With rVV10, we obtain for a Br-for-S substitution (site 1 of 4) in Bi$_{5}$SbS$_{4}$Te$_{5}$ (P3m1) (site fraction 1/12) a lattice constant a of 4.324 Å, a lattice constant c of 29.56 Å, a mean distance from the doped site to its 3 nearest neighbours of 3.145 Å and a change in volume per atom of 1.480 %.